Calculated properties

When SiH2Cl2 adsorbed on Si(100)-(2×1), with one Cl on each dimer atom (coverage 0.85 per nm², intact) is calculated with r2SCAN+rVV10, the nearest nonbonded approach of adsorbate Si to surface Cl is 3.71 Å, the largest change in d(Si–Cl) from the free to the adsorbed molecule is 0.004 Å and the largest change in d(Si–H) from the free to the adsorbed molecule is -0.001 Å.

When SiH2I2 adsorbed on Ge(100)-(2×1), with one Cl on each dimer atom (coverage 0.78 per nm², intact) is calculated with r2SCAN+rVV10 (remark: at best metastable, as a reacted form is lower in r2SCAN+rVV10), the nearest nonbonded approach of adsorbate Si to surface Cl is 3.56 Å, the largest change in d(I–Si) from the free to the adsorbed molecule is 0.005 Å and the largest change in d(Si–H) from the free to the adsorbed molecule is -0.002 Å.